Calculated properties

Q: What does r2SCAN give for Ga on Al's site next to a vacancy of Al in wurtzite AlN (P63mc) (net spin 3 μB at charge 0 and 2 μB at charge -1) (remark: this method missed its lab check)?
A: The (1-/0) defect level above the top of the valence band is 1.51 eV and the (1-/0) defect level below the bottom of the conduction band is 3.40 eV.

Task: estimate the HSE06 result for Li on the Ga site neighboring Mg on the Ga site in GaN (μ_tot(q = -2) = 1 μB, μ_tot(q = -3) = 0 μB) (remark: the pair isn't bound at some charges).
Answer: (3-/2-) defect level above the top of the valence band 1.97 eV and (3-/2-) defect level below the bottom of the conduction band 1.25 eV

Q: What does r²SCAN with HSE06 band edges give for Mg on Ti's site in rutile TiO2 (P42/mnm) (remark: the host's gap is unsure; the carriers probably lie mostly on the host's atoms)?
A: The (2-/0) defect level above the top of the valence band is 0.29 eV.

Q: What does DD-RSH-CAM give for Pt on the In site in monoclinic ordered In₀.₁₂₅Al₀.₈₇₅N (#8) (ordered phase of the alloy) (remark: spin-orbit coupling matters here, and is left out; less sure for a partly filled d or f shell)?
A: The (2+/3+) defect level above the top of the valence band is 0.37 eV, the (2+/3+) defect level below the bottom of the conduction band is 4.84 eV, the (1+/2+) defect level above the top of the valence band is 1.05 eV, the (1+/2+) defect level below the bottom of the conduction band is 4.17 eV, the (0/1+) defect level above the top of the valence band is 1.83 eV and the (0/1+) defect level below the bottom of the conduction band is 3.39 eV.